{"formula": "Sc2Pd3Si2", "sg": "Pbam", "xc": "DFT-r2SCAN", "abs. cross section per particle volume (small sphere in water, 400–700 nm) [μm²/μm³]": 14, "abs. cross section per particle volume (small sphere in water, 700–1350 nm) [μm²/μm³]": 4.2}
{"formula": "Cr2CoRu", "sg": "Pmmm", "xc": "DFT-r2SCAN", "abs. cross section per particle volume (small sphere in water, 400–700 nm) [μm²/μm³]": 9.3, "abs. cross section per particle volume (small sphere in water, 700–1350 nm) [μm²/μm³]": 4.3}
{"formula": "Sc5RhAu4", "sg": "P4/mmm, No. 123", "xc": "DFT-r2SCAN", "abs. cross section per particle volume (small sphere in water, 400–700 nm) [μm²/μm³]": 26, "abs. cross section per particle volume (small sphere in water, 700–1350 nm) [μm²/μm³]": 7.9}
{"formula": "VW2Ir3", "sg": "Pmmm, No. 47", "xc": "DFT-r2SCAN", "abs. cross section per particle volume (small sphere in water, 400–700 nm) [μm²/μm³]": 8.2, "abs. cross section per particle volume (small sphere in water, 700–1350 nm) [μm²/μm³]": 4.9}
{"formula": "Y3Pt2AuIn3", "sg": "P-62m, No. 189", "xc": "DFT-r2SCAN", "abs. cross section per particle volume (small sphere in water, 400–700 nm) [μm²/μm³]": 15, "abs. cross section per particle volume (small sphere in water, 700–1350 nm) [μm²/μm³]": 5.1}
{"formula": "Ba5Ga5Bi", "sg": "P-6m2", "xc": "DFT-r2SCAN", "abs. cross section per particle volume (small sphere in water, 400–700 nm) [μm²/μm³]": 15, "abs. cross section per particle volume (small sphere in water, 700–1350 nm) [μm²/μm³]": 3.8}
{"formula": "Ca2MgPd3Al4", "sg": "P-4m2, No. 115", "xc": "DFT-r2SCAN", "abs. cross section per particle volume (small sphere in water, 400–700 nm) [μm²/μm³]": 39, "abs. cross section per particle volume (small sphere in water, 700–1350 nm) [μm²/μm³]": 2.6}
{"formula": "Zr6ZnSn", "sg": "Pm-3", "xc": "DFT-r2SCAN", "abs. cross section per particle volume (small sphere in water, 400–700 nm) [μm²/μm³]": 17, "abs. cross section per particle volume (small sphere in water, 700–1350 nm) [μm²/μm³]": 3.8}
{"formula": "SrIrAgGe", "sg": "P4/nmm, No. 129", "xc": "DFT-r2SCAN", "abs. cross section per particle volume (small sphere in water, 400–700 nm) [μm²/μm³]": 23, "abs. cross section per particle volume (small sphere in water, 700–1350 nm) [μm²/μm³]": 7.6}
{"formula": "BaCuSn3", "sg": "I4mm", "xc": "DFT-r2SCAN", "abs. cross section per particle volume (small sphere in water, 400–700 nm) [μm²/μm³]": 13, "abs. cross section per particle volume (small sphere in water, 700–1350 nm) [μm²/μm³]": 4.1}
{"formula": "YGa5Al", "sg": "P4/mmm, No. 123", "xc": "DFT-r2SCAN", "abs. cross section per particle volume (small sphere in water, 400–700 nm) [μm²/μm³]": 6.9, "abs. cross section per particle volume (small sphere in water, 700–1350 nm) [μm²/μm³]": 2.2}
{"formula": "Ti4NiC2", "sg": "Cmcm, No. 63", "xc": "DFT-r2SCAN", "abs. cross section per particle volume (small sphere in water, 400–700 nm) [μm²/μm³]": 13, "abs. cross section per particle volume (small sphere in water, 700–1350 nm) [μm²/μm³]": 5.8}